Task: estimate the AM05 result for TiTaCu₂ in P2/m.
Answer: calculated energy band gap 0.00 eV

Task: estimate the DFT (PBEsol) result for Au₃SnSb₂ in I4/mmm.
Answer: average volume per atom 22.6 Å³ per atom